Simulation summary

We ran DFT-HSE06 on Co2Pt2NiAl [P4mm, no. 99] and found that its magnetization M is 0.69 μ_B/atom.

When half-Heusler TiPtGe [F-43m] (-3% biaxial strain in the (110) plane) is calculated with TPSS, the cell volume per atom is 17.1 Å³/atom.